Calculated properties

With r²SCAN+rVV10, we obtain for a freestanding (210)-oriented antipolar Pbca ZrO₂ thin film with a thickness of 7 cation layers (clean slab, indexed to a 10.1 × 5.3 × 5.1 Å bulk cell) (remark: not checked against measurements; the k-mesh can miss a band edge) a bulk-based electron affinity of the surface with the higher vacuum level of 2.02 eV and a bulk-based EA of the surface with the lower E_vac of 1.89 eV. Calculations on a free-standing (110) film of 7 cation layers cut from rock salt (Fm-3m) AlN (bare) with r²SCAN+rVV10 (remark: not checked against measurements; the k-mesh can miss a band edge) yield a depth of the bulk conduction band minimum below the mean vacuum level of the two faces of 0.07 eV. With one-shot HSE06 on r²SCAN+rVV10 orbitals and geometries, we obtain for a substrate-free GeO₂ film (tetragonal rutile, P42/mnm) with (110) orientation and 4 layers of cations ((2×1) cell, 4 H₂O(ads)/36 Å² on each side) (remark: not checked against measurements; some molecules are loosely bound and turn easily; sensitive to the arrangement of H; the k-mesh can miss a band edge) a depth of the bulk conduction band minimum below the mean vacuum level of the two faces of 3.55 eV. Calculations on a freestanding (100)-oriented film of rocksalt ZnO (Fm-3m, 4 cation layers thick) (clean surface) with HSE06 on r²SCAN+rVV10 geometries (remark: not checked against measurements; the k-mesh can miss a band edge) yield a depth of the bulk conduction band minimum below the mean vacuum level of the two faces of 3.19 eV. Calculations on a free-standing (001) film of 6 cation layers cut from monoclinic (P21/c) Hf0.5Zr0.5O2 (Hf and Zr in alternate planes, with 2 × (O replaced by NH) on each face per 27 Å² cell) with r²SCAN+rVV10 (remark: not checked against measurements; sensitive to the arrangement of H; the k-mesh can miss a band edge) yield a bulk-based electron affinity of the surface with the higher vacuum level of 1.90 eV and a bulk-based EA of the surface with the lower E_vac of 1.49 eV. Calculations on a substrate-free TiO₂ film (tetragonal rutile, P42/mnm) with (001) orientation and 10 layers of cations ((2×2) cell, 2 NH₃(ads)/84 Å² on each side) with one-shot HSE06 on r²SCAN+rVV10 orbitals and geometries (remark: not checked against measurements; sensitive to the arrangement of H; one-shot gaps come out too wide in this compound; the k-mesh can miss a band edge) yield an average electron affinity (EA) of the top and bottom surfaces of 2.25 eV and a theoretical E_gap (counting any surface states) of 4.0 eV. With r²SCAN+rVV10, we obtain for a free-standing (101) slab of polar orthorhombic (Pca21) HfO₂ with 8 cation layers (polarized along c, with F⁻ and H⁺ adsorbed on the positive and negative surfaces respectively, each at a coverage of 1 per 36 Å²) (remark: not checked against measurements; sensitive to the arrangement of H; the k-mesh can miss a band edge) an E_vac − E_CBM(bulk) at the positive polar face of 2.14 eV and an electron affinity from the bulk CBM at the negative polar surface of 1.25 eV. With r²SCAN+rVV10, we obtain for a free-standing (0001) film of 5 cation layers cut from α (corundum, R-3c) Al2O3 (indexed on a 4.8 × 4.8 × 13.0 Å cell, bare) (remark: not checked against measurements; the k-mesh can miss a band edge) a depth of the bulk conduction band minimum below the mean vacuum level of the two faces of -0.38 eV. Calculations on a freestanding 6-cation-layer (001) slab cleaved from bulk C2/m β-Ga₂O₃ (indexed using lattice parameters 12.2, 3.0 and 5.8 Å, 2×1 simulation cell, 4 H₂O per 37 Å² added to each of the two surfaces) with one-shot HSE06 on r²SCAN+rVV10 orbitals and geometries (remark: not checked against measurements; some molecules are loosely bound and turn easily; sensitive to the arrangement of H; the k-mesh can miss a band edge) yield a depth of the bulk conduction band minimum below the mean vacuum level of the two faces of 4.06 eV. With HSE06 on r²SCAN+rVV10 geometries, we obtain for a free-standing (110)-cut slab of CaF₂-type CeO₂ (Fm-3m) containing 7 cation planes (clean surface) (remark: not checked against measurements; the k-mesh can miss a band edge) a depth of the bulk conduction band minimum below the mean vacuum level of the two faces of 2.62 eV. With one-shot HSE06 on r²SCAN+rVV10 orbitals and geometries, we obtain for a substrate-free SnO₂ film (tetragonal rutile, P42/mnm) with (001) orientation and 11 layers of cations (clean surface) (remark: not checked against measurements; a one-shot gap may be too wide; the k-mesh can miss a band edge) an average electron affinity (EA) of the top and bottom surfaces of 5.21 eV and a theoretical E_gap (counting any surface states) of 2.3 eV. Calculations on a free-standing (100) film of 8 cation layers cut from rock salt (Fm-3m) MgO (2×2 cell, with 2 HCl taken up on each face per 35 Å² cell) with r²SCAN+rVV10 (remark: not checked against measurements; sensitive to the arrangement of H; the k-mesh can miss a band edge) yield a bulk-based electron affinity of the surface with the higher vacuum level of 3.99 eV and a bulk-based EA of the surface with the lower E_vac of 2.35 eV.